Q: What does r2SCAN+D3(BJ) give for NO2 (nitrogen(IV) oxide) (P-1)?
A: The minimum optical phonon frequency ω_min at the Γ point (imaginary modes negative) is 77.12 cm-1.

Q: What does PET-OMAD-S (machine-learned potential) give for Ca2PBr (R-3m) (on the lattice of Ca2PI)?
A: The C44 is 7.71 GPa, the Poisson's ratio (Voigt–Reuss–Hill average) is 0.265, the aggregate compressional wave velocity VP is 3.970 km/s, the polycrystalline transverse sound velocity is 2.246 km/s and the Debye temperature (elastic) is 243.4 K.